| formula | system | theory | remark | result |
|---|---|---|---|---|
| pristine Ru(0001) | reaction [C5H6O2]H* + HfCp(NMe2)3 → [C5H6O2]Hf(C5H5)(NMe2)2* + HNMe2 (HfCp(NMe2)3 = (cyclopentadienyl)tris(dimethylamido)hafnium) at a full inhibitor layer of acetylacetone (enol) (bound by Hacac → C5H7O2* + ½ H2; 2.5 per nm²), 1.57 nm² cell, gas at 10 Pa | transition-state theory on rev-vdW-DF2//r²SCAN+rVV10 | not checked against measurements; with estimated vibrations | activation energy for reaction out of the adsorbed state from the Arrhenius equation at 250 °C 0.61 eV; log10 of the rate constant from the adsorbed state in s⁻¹ at 250 °C 2.5; log10 of the reverse rate constant in s⁻¹ at 250 °C 6.6; decadic logarithm of the reaction probability per incident molecule at 250 °C -9.4 |
| isolated system of one neutral helium atom and one neutral palladium atom | lowest electronic state found, classical scattering by the repulsive part of the potential, by centre-of-mass energy | scalar-relativistic r²SCAN | not checked against measurements | transport cross section at 100 eV 1.50 Å²; transport cross section at 300 eV 0.788 Å²; transport cross section at 1000 eV 0.336 Å²; transport cross section at 3000 eV 0.121 Å² |
| fluorinated ($\bar{1}$11) surface of monoclinic HfO$_2$ with 18.3 F atoms per nm² | Cl atom (bonded to Hf; one of 3 alike) of intact adsorbed HfCl4, coverage 0.76 per nm² | HSE06 ΔSCF on r²SCAN+rVV10 geometries | its lab check passed, but had no case like this; the surface is metastable, as it has a lower form; partly dissociated, with a bond stretched by over 18%; a bond of the surface opens | Cl 2p3/2 core ionization energy (relative to the vacuum level of the surface with no adsorbate, calibrated using one experimental peak) 204.86 eV |
| layered hexagonal (held flat) GaN with Yb on 4.17% of the cation sites | stress-free, one quasi-random Ga46Yb2N48 cell | DFT-PBEsol | not checked against measurements | unit-cell edge length a 3.335 Å; c-axis lattice parameter 4.709 Å |
| isolated system of one neutral sodium atom and one neutral bromine atom | lowest electronic state found, spin-unrestricted | scalar-relativistic r²SCAN | - | 2M_S at R = 0.5 Å 0.00; 2M_S at R = 0.6 Å 0.00; 2M_S at R = 0.7 Å 0.00; 2M_S at R = 0.8 Å 0.00; 2M_S at R = 0.9 Å 0.00; 2M_S at R = 1 Å 0.00 |
| amorphous Ta$_4$N$_5$ with one added Na atom | relaxed from the largest voids, mean over sites | DFT-r2SCAN | a learned potential made the glass | Na Bader charge in the transition state for the lowest-barrier migration hop 0.80 e; atoms-in-molecules (AIM) volume of Na at the saddle of the easiest diffusion jump 6.8 Å3; magnetic moment of Na at the saddle point of the lowest-barrier hop 0.0 μB; minimum Na–neighbour separation at the saddle point of the most facile hop 2.08 Å |
| free-standing (001) slab of polar orthorhombic (Pca21) Hf$_{0.5}$Zr$_{0.5}$O$_2$ with 4 cation layers | polar axis c, Hf and Zr in alternate planes, bare, faces named by its polarization as cut | r²SCAN+rVV10 | not checked against measurements; the film left that phase as it relaxed, and what it became depends on the search | interlayer spacing between cation layers 1 and 2 (numbered from the positively polarized surface) 2.647 Å; interlayer spacing between cation layers 2 and 3 (numbered from the positively polarized surface) 2.663 Å; interlayer spacing between cation layers 3 and 4 (numbered from the positively polarized surface) 2.647 Å |
| amorphous oxide with a metal composition of In:Ga:Zn = 10:1:1 | In atom (with a share of the trapped electrons; neighbours O at 2.14, 2.16, 2.21 and 2.36 Å; nearest metal In at 2.69 Å; 2.25 Å from the defect) at an O vacancy holding one H (charge -1; as H on metal; the missing O was bonded to 3 In; nearest metals In at 2.1 Å, In at 2.2 Å, In at 2.3 Å, In at 2.6 Å and In at 3.6 Å) | DFT-r2SCAN | not checked against measurements; a learned potential made the glass; it may ionize in a larger cell; metals trap two of the electrons, and in HSE06 such forms are almost never as stable as charge +1; without the cell's charged background, about 0.2 eV higher per unit of positive charge; with the core hole its sign may differ | initial-state In 1s core-level binding energy shift relative to the In average in the defect-free film 0.14 eV; initial-state chemical shift of the In 1s XPS binding energy from the same atom's defect-free value 0.14 eV |